Simulation summary

At the DFT (PBEsol) level, the neutral point defect Na_{Li} in sodium lithium tungsten oxide Na3LiWO5 (P-1, No. 2) (40-atom cell, from the pure elements) shows an E_form of 0.85 eV.
At the AM05 level, a neutral Rb vacancy in RbPt2Se3 (R-3m) (24-atom cell) shows a calculated largest energy gap near the Fermi level of 1.000 eV and a calculated occupied-unoccupied gap of 0.000 eV.
According to hybrid DFT (HSE06), the (010) surface of Al2NP (Cm) (5.2 Å film) has an IP of 5.80 eV.
According to DFT (PBEsol), Cu2CdSiS2Te2 (Fmm2) has a calculated minimum direct band gap of 0.393 eV.
At the r²SCAN+D3(BJ) level, Sb substituting for S (3-fold site) in K2SrZn2S4 (C2/m) (1 in 24) shows a total spin magnetic moment of the cell of 1 Bohr magnetons and a highest spin moment of any atom of 0.339 Bohr magnetons.
According to hybrid DFT (HSE06), Ta3Cu2 (I4/mmm) has a N(E) within ~0.4 eV of E_F of 0.415 states/eV per atom.
At the r²SCAN+rVV10 level, intermetallic ZrNi5Al4 (P4/mmm, No. 123) shows a N(E) within ~0.2 eV of E_F of 0.583 states/eV per atom.
At the AM05 level, the point defect Nb_{In} in delafossite copper indium oxide (R-3m, No. 166) (1 in 7) (remark: doubtful) shows a ΔE_sub of -1.23 eV.
At the DFT (r2SCAN) level, the point defect C_{Sn} in α-tin (Fd-3m, No. 227) (1 in 32) shows a ΔE_sub of 3.06 eV.
At the optPBE-vdW level, the neutral point defect V_{Fe} (site 1 of 3) in strontium ruthenium iron oxide Sr4RuFe3O12 (P4/mmm, No. 123) (40-atom cell, from the pure elements) (remark: doubtful: it includes the strain energy of another functional's geometry) shows an E_form of 4.03 eV.
At the DFT (PBEsol) level, a (11-20) film of Zr2InN (about 10 Å thick (on the ordered crystal's own axes)) shows a N(E) within ~0.2 eV of E_F of 0.439 states/eV per atom.
At the DFT (r2SCAN) level, MgHfAs2 (R-3m) shows a lattice constant a of 3.847 angstrom, a c-axis length of 19.22 angstrom, a theoretical density of 7.132 g/cm3, a mean nearest-neighbor separation of 2.727 angstrom and a minimum nearest-neighbour distance of 2.717 angstrom.
At the DFT (PBEsol) level, the neutral point defect Sc_{i} in intermetallic Sc6NiGa2 (P-62m, No. 189) (27-atom cell) shows a N(E) within ~0.4 eV of E_F of 1.142 states/eV per atom, a total spin magnetic moment of the cell of 0.000 Bohr magnetons and a highest spin moment of any atom of 0.000 Bohr magnetons.
At the DFT (PBEsol) level, the point defect Bi_{Hf} (next to 3 C and 3 N) in Hf3Zr2C2N3 (C2/m, No. 12) (1 in 9) shows a N(E) within ~0.4 eV of E_F of 0.229 states/eV per atom.
According to hybrid DFT (HSE06), Be3ZnSeTe3 (Pmm2, No. 25) has a volume per atom of 22.4 A^3/atom.
According to optB88-vdW, the point defect Cu_{Ni} in Zr2Ir2CoNiAl2 (P-4m2, No. 115) (1 in 4) has a N(E) within ~0.4 eV of E_F of 0.572 states/eV per atom, a spin polarisation of the electronic states near the Fermi level of 10.31 % and a highest spin moment of any atom of 1.021 Bohr magnetons.
According to r²SCAN+rVV10, Co substituting for Li in CsLiHgSe2 (I-4m2) (1 in 5) (remark: doubtful: the moment doesn't fit the electron count, so bands are partly filled on this k-mesh) has a calculated largest energy gap near the Fermi level of 0.475 eV and a calculated occupied-unoccupied gap of 0.000 eV.
At the DFT (PBEsol) level, the point defect Cd_{Ag} in intermetallic AgCuAu2Sn2 (C2/m, No. 12) (1 in 6) shows a lattice constant a of 5.796 angstrom, a lattice parameter b of 13.30 angstrom, a c-axis length of 5.907 angstrom, an average distance from the impurity site to the 12 nearest atoms of 2.932 angstrom and a relative variation of the volume per atom of 0.901 %.
At the DFT (PBEsol) level, the point defect Hf_{Ta} (8-fold site) in intermetallic Ta4Al3 (P6/mmm, No. 191) (1 in 16) shows a N(E) within ~0.4 eV of E_F of 0.737 states/eV per atom.
According to DFT (PBEsol), NaCl-type cadmium selenide has a calculated occupied-unoccupied gap of 0.000 eV.
At the DFT (r2SCAN) level, a VW3CN3(11-20) slab (P3m1, No. 156) (7.1 Å film) shows a N(E) within ~0.2 eV of E_F of 0.411 states/eV per atom.
At the WC level, the sodium lithium telluride NaLiTe (P4/nmm, No. 129) (remark: doubtful: it includes the strain energy of another functional's geometry) shows a formation energy from the elements of -0.99 eV per atom.
According to hybrid DFT (HSE06), the lanthanum copper silicide La2Cu3Si (P6_3/mmc, No. 194) (remark: doubtful: it includes the strain energy of another functional's geometry) has a formation energy from the elements of -0.33 eV per atom.
According to hybrid DFT (HSE06), a TiCuGeSi(101) slab (P4/nmm, No. 129) (10.0 Å film) has a calculated VBM–CBM gap of 0.00 eV.
According to DFT (PBEsol), ordered Ta0.125Nb0.875 (I4/mmm, No. 139) has a single-crystal elastic constant C33 of 271.1 GPa, a single-crystal elastic constant C44 of 27.11 GPa, a Poisson's ratio (Voigt–Reuss–Hill average) of 0.405, a polycrystalline longitudinal sound velocity of 4.901 km/s, a S-wave velocity of the polycrystalline material of 1.954 km/s and a Debye temperature from elastic constants of 253.7 K.
At the PET-MAD-S 1.6+D3(BJ) (machine-learned potential) level, ordered HfS1.6Se0.4 (C2/m, No. 12) shows a minimum optical phonon frequency ω_min at the Γ point (imaginary modes negative) of 44.29 cm-1.
According to DFT (r2SCAN), a neutral Pd vacancy (site 1 of 3) in CrPd3 (Fmmm) (32-atom cell, Pd-rich) has an E_form of 1.46 eV.
At the DFT (r2SCAN) level, intermetallic ZrNbCo4 (F-43m, No. 216) (remark: doubtful) shows a highest spin moment of any atom of 1.375 Bohr magnetons.
At the HISS level, an intermetallic Mg4Rh3Cu(100) slab (I4/mmm, No. 139) (4.4 Å film) shows a calculated VBM–CBM gap of 0.00 eV.
At the DFT (r2SCAN) level, Sc4Ir3RhPt4Zn4 (P-43m, No. 215) shows a N(E) within ~0.4 eV of E_F of 0.352 states/eV per atom and an excess enthalpy over a mechanical mixture of F-43m ScRhPtZn and F-43m ScIrPtZn of -0.360 meV per atom.
At the MACE-MPA-0 (machine-learned potential) level, intermetallic ScPtNiGa (P-6m2, No. 187) shows a volume per atom of 16.1 A^3/atom.
At the DFT (r2SCAN) level, pyrite-type palladium pernitride shows a lattice constant a of 5.028 angstrom.